Computed values

## Ba₆O₅F(010) surface (C2/m, monoclinic), 17.4 Å film
HISS results
remark: doubtful: it includes the strain energy of another functional's geometry
surface formation energy: 0.9 J/m²

## SrN6 (Fddd), (010) surface, 11.5 Å film
HSE results
surface formation energy: 0.3 J/m²

## W6Mo (Fmmm), (100) surface, 7.9 Å film
GGA-PBEsol results
surface formation energy: 4.1 J/m²

## Al₃RhIr₂Hf₃(10-10) surface (P-62m, hexagonal), 6.2 Å film
HSE results
remark: doubtful: it includes the strain energy of another functional's geometry
surface formation energy: 2.4 J/m²

## FeRh5Ga4 (P4/mmm), (110) surface, 8.4 Å film
HSEsol results
remark: doubtful: it includes the strain energy of another functional's geometry
surface formation energy: 1.8 J/m²

## Cd₂MgS₂Te(11-20) surface (P3m1, trigonal), 6.4 Å film
r²SCAN+D4+SOC results
remark: doubtful: it includes the strain energy of another functional's geometry
surface formation energy: 0.5 J/m²

## ZrScN₂(11-20) surface (R-3m, rhombohedral), 6.4 Å film
HSE results
remark: doubtful: it includes the strain energy of another functional's geometry
surface formation energy: 3.0 J/m²

## Pd₂YMg(110) surface (P4/mmm, tetragonal), 7.1 Å film
GGA-PBEsol results
surface formation energy: 1.1 J/m²

## TmAuSn (F-43m), (110) surface, 4.7 Å film
r²SCAN results
surface formation energy: 0.9 J/m²

## NiRuSi(100) surface (Pnma, orthorhombic), 8.2 Å film
GGA-PBEsol results
surface formation energy: 2.9 J/m²

## GaHf₄GeC₂(11-20) surface (P-6m2, hexagonal), 8.2 Å film
GGA-PBEsol results
surface formation energy: 2.5 J/m²

## RhMg₂(110) surface (I4/mmm, tetragonal), 11.2 Å film
r²SCAN+rVV10 results
remark: doubtful: it includes the strain energy of another functional's geometry
surface formation energy: 1.6 J/m²

## AuSc₃O₆(100) surface (P-1, triclinic), 12.7 Å film
MACE-MPA-0 (machine-learned potential) results
surface formation energy: 1.3 J/m²

## Ca3CrN3 (Cmcm), (001) surface, 10.0 Å film
r²SCAN results
surface formation energy: 0.8 J/m²

## NiRhNb(100) surface (Amm2, orthorhombic), 9.6 Å film
MS0 results
remark: doubtful: it includes the strain energy of another functional's geometry
surface formation energy: 2.6 J/m²

## SnNiNb(110) surface (F-43m, cubic), 10.5 Å film
optB86b-vdW results
remark: doubtful: it includes the strain energy of another functional's geometry
surface formation energy: 1.6 J/m²

## zinc-blende boron monoarsenide(110) surface, 6.8 Å film
LAK results
remark: doubtful: it includes the strain energy of another functional's geometry
surface formation energy: 1.6 J/m²

## WRb₂Br₆(111) surface (Fm-3m, cubic), 11.9 Å film
r²SCAN results
surface formation energy: 0.1 J/m²

## KZnP (P63/mmc), (11-20) surface, 6.1 Å film
r²SCAN+rVV10 results
surface formation energy: 0.7 J/m²

## Mg2SnSiAs4 (I-4), (100) surface, 12.0 Å film
HSE results
surface formation energy: 0.8 J/m²

## AlGaNSb(010) surface (Cc, monoclinic), 3.7 Å film
MACE-MPA-0 (machine-learned potential) results
surface formation energy: 0.2 J/m²

## Ga₄InAs₂Sb₃(11-20) surface (R3m, rhombohedral), 6.4 Å film
HSE results
remark: doubtful: it includes the strain energy of another functional's geometry
surface formation energy: 0.6 J/m²

## Rh2Sn (Pnma), (110) surface, 8.4 Å film
PET-OMAD-S (machine-learned potential) results
surface formation energy: 1.7 J/m²

## AlAgCo₂(11-20) surface (P-6m2, hexagonal), 6.7 Å film
HISS results
remark: doubtful: it includes the strain energy of another functional's geometry
surface formation energy: 1.3 J/m²

## α-ZrSi (Pnma), (110) surface, 8.3 Å film
r²SCAN results
surface formation energy: 1.9 J/m²

## PdCu2Al (F-43m), (110) surface, 6.3 Å film
GGA-PBEsol results
surface formation energy: 1.6 J/m²

## Bi₂Na₅Cs(11-20) surface (P3m1, trigonal), 13.6 Å film
LDA results
remark: doubtful: it includes the strain energy of another functional's geometry
surface formation energy: 0.4 J/m²

## SnAgSc(10-10) surface (P6₃mc, hexagonal), 7.9 Å film
LDA results
remark: doubtful: it includes the strain energy of another functional's geometry
surface formation energy: 1.6 J/m²

## ScY₄La₄(001) surface (I4/mmm, tetragonal), 5.1 Å film
r²SCAN results
surface formation energy: 0.8 J/m²

## HgMg₂S₃(010) surface (Fdd2, orthorhombic), 12.1 Å film
GGA-PBEsol results
surface formation energy: 0.4 J/m²

## BiYLaTe(11-20) surface (R3m, rhombohedral), 6.7 Å film
PET-MAD-S 1.6 (machine-learned potential) results
surface formation energy: 0.9 J/m²

## W₈Nb₂Ta(110) surface (C2/m, monoclinic), 9.3 Å film
GGA-PBEsol results
surface formation energy: 4.0 J/m²